Calculated properties

With DFT-LDA, we obtain for a (0001) slab of Co$_{2}$Se$_{3}$ in No. 167 (thickness t = 7.7 Å) a workfunction of 5.3 eV.